First-principles data

clean (110) surface of copper, recoil ejection of Cu from the surface, outermost copper atom, bonded to 7 Cu neighbors in the surface, launched outward along the normal with 4.723 eV, 0.72 nm² surface cell at 0 K, one trajectory by r²SCAN molecular dynamics -> Cu rise (t = 154.33 fs) 3.52 angstrom